First-principles data

Within PBE0-D3(BJ)/SMD//B3LYP-D4, the wet-etch step in which aqueous H3O⁺ cleaves the Si-Si bond of the Si cluster model SiH(SiH3)(OH)-SiH3 by acid hydrolysis (3 further explicit waters, etchant at 1 mol/L, associative path) (remark: this method missed its lab check; probably too high, as the hydronium must stay beside the bond) is found to have a Gibbs energy of the reactant complex relative to the separated reactants (25 °C) of 22.1 kJ/mol, a Gibbs energy of the first transition state relative to the separated reactants (Si-O forms and H transfer, 25 °C) of 60.1 kJ/mol, a Gibbs energy of the second transition state relative to the separated reactants (Si-Si breaks and 2 H transfers, 25 °C) of 150.6 kJ/mol and a Gibbs energy of the product complex relative to the separated reactants (25 °C) of -41.1 kJ/mol. Within HSE06 ΔSCF on r²SCAN+rVV10 geometries, a C atom (in C2H5; bonded to 3 H and C) of reacted AlEt3 (split into C4H10Al (on Ge) and C2H5 (on Si)) on bare Si0.5Ge0.5(100) in the p(2×2) buckled-dimer reconstruction (coverage 0.82 per nm²) (remark: its lab check passed, but had no case like this; one random arrangement of the alloy; other products may be lower) is found to have a core-level C 1s binding energy (from the vacuum level of the adsorbate-free surface, calibrated to one measured line) of 289.34 eV. Within DFT (LDA), a 4-layer stack of MoSe2 in AbA BcB AbA BcB stacking (sites lettered from the bottom, anions in capitals, in an applied vertical field D/ε0, positive upward, atoms held fixed, steps are vacuum above minus below, without the applied field's own drop) (remark: not checked against measurements) is found to have an electrostatic potential step at 2 V/nm of 4448.9 mV. Within PBEsol ΔSCF on r²SCAN+rVV10 geometries, a Cl atom (bonded to In; one of 3 alike) of gaseous indium trichloride (InCl3) (isolated molecule) (remark: its lab check passed, but lacked some of these elements) is found to have a core-level Cl 2p3/2 binding energy (from the vacuum level, calibrated to one measured line) of 205.96 eV and a core-level Cl 2p3/2 binding-energy shift (relative to Cl bonded to H in gaseous HCl) of -1.43 eV. Within transition-state theory with Eckart tunneling on r²SCAN-D4//ωB97X-D3(BJ), the gas-phase ligand exchange Co(acac)2 + BH3 → CoH(acac) + BH2OC(CH3)(CHC(CH3)(O)) (acac: acetylacetonate) (remark: not checked against measurements) is found to have a log10 of the rate constant in cm³ molecule⁻¹ s⁻¹ (100 °C, high-pressure limit) of -14.7, a log10 of the rate constant in cm³ molecule⁻¹ s⁻¹ (200 °C, high-pressure limit) of -14.4, a log10 of the rate constant in cm³ molecule⁻¹ s⁻¹ (300 °C, high-pressure limit) of -14.2 and a log10 of the rate constant in cm³ molecule⁻¹ s⁻¹ (400 °C, high-pressure limit) of -14.1. Within r²SCAN on r²SCAN+rVV10 geometries, a Cl atom (bonded to Hf, and to Ir of the surface; one of 3 alike) of intact adsorbed HfCl4 on bare Ir(111) (coverage 0.98 per nm²) is found to have a Bader charge of Cl (ground state) of -0.52 e, a Bader charge of Cl (with the core hole, counting its charge) of 0.00 e, an adsorbate's gain of Bader electrons with the core hole (which overstates the charge transfer) of 0.59 and a range of the initial-state Cl 2p3/2 shifts over the like atoms (highest less lowest) of 0.19 eV. a shorted capacitor of polar (Pca21) Hf0.5Zr0.5O2 (111) between Ru(0001) electrodes (6 cation planes thick, ordered alloy, hcp Ru strained to fit the film, abrupt single-domain model, polarization counted from cubic fluorite, with Nb in place of all the outermost cations and 1/2 O added for each outermost cation at its top interface, polarized toward the top interface) was studied in RPBE on r²SCAN+rVV10 geometries (remark: not checked against measurements; the film became distorted at an interface), where its shift of the top interface's electron barrier from the stoichiometric interface's equals -0.21 eV. Within r²SCAN + a Boltzmann size-effect model, RhTi2 [I4/mmm, tetragonal] ((100) top surface, current in that plane and perpendicular to [010], single crystal with fully diffuse surfaces) (remark: not checked against measurements; its bulk resistivity comes from a calculation that missed its lab check) is found to have a square-wire resistivity at 295 K (5 nm wide) of 74.0 μΩ cm, a square-wire resistivity at 295 K (10 nm wide) of 44.3 μΩ cm and a square-wire resistivity at 295 K (20 nm wide) of 29.3 μΩ cm. gaseous YCl2 was studied in ωB97M-V//PBE0-D3(BJ), where its ground-state spin multiplicity equals 2. wurtzite AlN doped with 8.33% La on the cation sites ((0001) film at +1% biaxial strain, one quasi-random Al44La4N48 cell, single domain) was studied in DFT-PBEsol (remark: not checked against measurements), where its elastic constant C11 equals 301 GPa, its elastic constant C12 equals 120 GPa, its elastic constant C13 equals 106 GPa, its elastic constant C33 equals 289 GPa and its elastic constant C44 equals 93 GPa. Within r²SCAN+rVV10, an isolated Al adatom at the A step of stepped Cu(111) (square microfacet) is found to have a distance to the nearest Cu atom (at the step's foot) of 2.45 Å, a Bader charge (at the step's foot) of 1.08 e and a magnitude of its Hirshfeld spin moment (at the step's foot) of 0.00 μB. Within r²SCAN with HSE06 band edges, Pt on C's site in C [Fd-3m] (remark: spin-orbit coupling matters here, and is left out; less sure for a partly filled d or f shell; an unsure finite-size correction; the host's gap may be too narrow) is found to have a transition level above valence band (+2/+1) of 1.39 eV and a transition level below conduction band (+2/+1) of 3.91 eV. Within HSE06 + Boltzmann transport with a constant mean free path, AlPtZr [P-62c, hexagonal] (r2SCAN structure) (remark: the same calculation in r2SCAN missed its lab check; so anisotropic that a polycrystal's value can lie far from the mean) is found to have an apparent carrier density from the size of the mean Hall coefficient at 295 K of 0.783 ×10²² cm⁻³ and a Hall mobility at 295 K per nm of mean free path of 2.87 cm²/(V s). the cleavage of the Si-N bond in Si(OH)3-NHSiH3 (Si3N4 cluster model) by aqueous F⁻ in the presence of NH4⁺ (3 further explicit waters, etchant at 1 mol/L, its parts already together, associative path) was studied in ωB97M-V/C-PCM//B3LYP-D4 (remark: this method missed its lab check; ωB97M-V's Si-N barriers are far below those from measured etch rates), where its Gibbs energy barrier at 25 °C (largest rise from the reactants or any minimum reached first) equals 39.8 kJ/mol and its log10 of the Eyring rate per bond in s⁻¹ (25 °C, 1 mol/L of preassociated etchant) equals 5.8. interstitial O in amorphous In-Ga-Zn oxide (In:Ga:Zn = 3:1:1) (at a site where it rests at charge 0 as a peroxide ion, with O bonded to Ga at 1.97 Å, In at 2.19 Å, and O bonded to Zn at 2.01 Å, In at 2.20 Å) was studied in DD-PBE0 (remark: a learned potential made the glass; not checked against measurements, and a related check on crystals missed; one site in one model), where its transition level below conduction band (0/-2) equals 0.71 eV and its transition level above valence band (0/-2) equals 2.08 eV. Within r²SCAN+rVV10, the 180° domain wall on (11-20) in wurtzite AlN (the armchair inversion boundary, at -1% biaxial strain across the polar axis) (remark: this method missed its lab check) is found to have an expansion across the wall of 4 pm. Glide on (111) with slip vector 1/2[1-10] in CdTe [F-43m, cubic] (in the glide set) was studied in DFT-r2SCAN (remark: not checked against measurements), where its unstable stacking fault energy (also relaxed sideways) equals 502 mJ/m² and its fraction of the slip at the energy's maximum (also relaxed sideways) equals 0.25. Within DFT-HSE06, an O vacancy with added F near the interface of HfO2/SiO2 on Si0.75Ge0.25(001) strained to Si (0.1 Å into the amorphous SiO2 from interface 1, the upper (001) face of Si0.75Ge0.25 against SiO2) (remark: one site in one model; a metastable level; this method missed its lab check) is found to have a transition level above valence band of Si0.75Ge0.25 (+1/0) of 0.71 eV and a transition level above valence band of Si0.75Ge0.25 (0/-1) of 0.34 eV. Within r²SCAN ΔSCF on r²SCAN+rVV10 geometries, an O atom (in CO; bonded to C) of reacted Mo(CO)6 (split into C5MoO5 (on Mo and O) and CO (on Mo)) on (110) surface of molybdenum with a 2×1 superstructure of oxygen in threefold hollows at half-monolayer coverage (coverage 0.89 per nm²) (remark: not checked against measurements; other products may be lower) is found to have a core-level O 1s binding-energy shift (relative to O bonded to C in gaseous hexacarbonylmolybdenum, after adding the adsorbate-free surface's work function) of -3.31 eV, an initial-state part of the O 1s shift (relative to O bonded to C in gaseous hexacarbonylmolybdenum, after adding the adsorbate-free surface's work function) of -0.34 eV and a final-state (screening) part of the O 1s shift (relative to O bonded to C in gaseous hexacarbonylmolybdenum, after adding the adsorbate-free surface's work function) of -2.97 eV. the gas-phase dissociative electron attachment e⁻ + SiH3(iPr-amd) → SiH3⁻ + iPr-amd (iPr-amd: N,N'-diisopropylacetamidinato) was studied in r²SCAN-D4//ωB97X-D3(BJ) (remark: not checked against measurements), where its thermochemical threshold energy at 0 K equals 2.26 eV. Within HSEsol, the W–vacancy complex (W(In)–Va(Zn)) in ZnGaInO4 [P2/m, monoclinic] (with its cations ordered, in its lowest form at each charge) (remark: not checked against measurements) is found to have a relaxation volume (charge +2, Fermi level at the valence band top) of 0.4 Å³ and a relaxation volume (charge +2, Fermi level at the conduction band bottom) of 7.6 Å³. anatase TiO2 with 1 Hf for Ti in 8 formula units ((101) film at +2% biaxial strain, space group P1, the ideal anatase cell's axes) was studied in DFT (LDA) (remark: not checked against measurements), where its lattice constant a equals 3.722 Å, its lattice constant b equals 3.842 Å, its lattice constant c equals 9.750 Å, its volume per formula unit equals 34.84 Å³ and its largest deviation of a cell angle from 90° equals 1.6 degrees. the dissociation of aqueous [NbO(OH)(H2O)4]²⁺ into [NbO(OH)2(H2O)3]⁺ and H⁺ was studied in ωB97M-V/SMD//B3LYP-D4 with 12 explicit outer waters plus a DLPNO-CCSD(T) correction found without them (remark: the same calculation in ωB97M-V/SMD missed its lab check; the method's mean absolute error on like measurements is 1.9 log units), where its pKa at 25 °C equals 1.0. Within harmonic transition-state theory on optB88-vdW//rev-vdW-DF2, the reaction RhO(MeCp)* → RhO* + (MeCp)* on Rh(211) (remark: the same calculation in rev-vdW-DF2 missed its lab check on barriers) is found to have a log10 of the forward rate constant in s⁻¹ (200 °C) of 3.4, a log10 of the forward rate constant in s⁻¹ (300 °C) of 5.0, a log10 of the forward rate constant in s⁻¹ (400 °C) of 6.0 and a log10 of the backward rate constant in s⁻¹ (300 °C, per site at unit coverages) of 1.0. Within ωB97X-D3(BJ), gaseous WOCl4⁺ (doublet, cation of: tetrachlorooxotungsten) is found to have a Hirshfeld charge on the W atom of 0.74 e, a Hirshfeld charge on the O atom of -0.15 e, a least positive Hirshfeld charge on one Cl atom of 0.07 e, a most positive Hirshfeld charge on one Cl atom of 0.14 e, a Hirshfeld spin population on the W atom of 0.01 and a Hirshfeld spin population on the O atom of 0.00. Within harmonic transition-state theory on r²SCAN+rVV10//rev-vdW-DF2, the reaction C2H2* + O* → CHC* + OH* on Co(0001) (remark: the same calculation in rev-vdW-DF2 missed its lab check on barriers) is found to have a log10 of the forward rate constant in s⁻¹ (200 °C, per site at unit coverages) of 0.0, a log10 of the forward rate constant in s⁻¹ (300 °C, per site at unit coverages) of 2.4, a log10 of the forward rate constant in s⁻¹ (400 °C, per site at unit coverages) of 4.0 and a log10 of the backward rate constant in s⁻¹ (300 °C, per site at unit coverages) of 5.8. Within HSE06 on r²SCAN geometries, an O atom (bonded to 4 Zn; 2.79 Å from the defect) at an O vacancy (charge 0; the missing O was bonded to 1 In and 3 Zn; nearest metals Zn at 1.6 Å, Zn at 1.7 Å, In at 2.2 Å, Zn at 2.6 Å and Zn at 3.1 Å) in a-InZnO (In:Zn = 1:5) (remark: such values missed their lab check; a learned potential made the glass) is found to have a quadrupole coupling C_Q of ¹⁷O of 1.55 MHz. aqueous Si–N bond cleavage in Si(OH)3-N(SiH3)2 (Si3N4 cluster model) by H2O with the assistance of NH3 (3 further explicit waters, etchant at 1 mol/L, an alternative to the lowest path found, associative path) was studied in PBE0-D3(BJ)/SMD//B3LYP-D4 (remark: this method missed its lab check; ωB97M-V's Si-N barriers are far below those from measured etch rates), where its Gibbs energy barrier at 25 °C (largest rise from the reactants or any minimum reached first) equals 74.5 kJ/mol. The reaction O-SiMe3* + WF6 → O-WF5* + SiMe3F (inhibitor's displacement; following O-H* + SiMe3(NMe2) → O-SiMe3* + HNMe2; the grafted Si is bonded to one O of the surface) on SiO2(101) surface (α-cristobalite) bearing 4.9 OH/nm² as single silanols (1.63 nm² cell) was studied in HSE06-D3(BJ)//r²SCAN+rVV10 (remark: not checked against measurements), where its adsorption energy before reaction (negative if bound) equals -0.45 eV, its reaction energy (from the separated reactants to the separated products) equals -0.29 eV, its reaction energy (from the separated reactants to the adsorbed products, before desorption) equals -0.84 eV and its desorption energy of the gaseous product equals 0.54 eV. Within r²SCAN-D4/SMD//B3LYP-D4 with 12 explicit outer waters, the dissociation of aqueous [MnF(H2O)5]²⁺ into [MnF(OH)(H2O)4]⁺ and H⁺ (remark: the same calculation in ωB97M-V/SMD missed its lab check; the method's mean absolute error on like measurements is 2.6 log units) is found to have a pKa at 25 °C of -2.8. A Zn substitutional on In in bixbyite In2O3 [Ia-3, cubic] (C2-symmetric In site, charge -1, no free-carrier scattering, 1e20 defects/cm³) was studied in r²SCAN + T-matrix and Boltzmann transport (remark: this method missed its lab check on dopants that give free carriers; the defect's scattering is probably a little low), where its lattice thermal conductivity at 300 K (with only the defect's force-constant change) equals 12.3 W/(m K). the gas-phase dissociative ionization e⁻ + Nb(NtBu)Cl → Nb(NtBu)⁺ + Cl + 2 e⁻ was studied in r²SCAN-D4//ωB97X-D3(BJ) (remark: not checked against measurements), where its thermochemical threshold energy at 0 K equals 11.20 eV.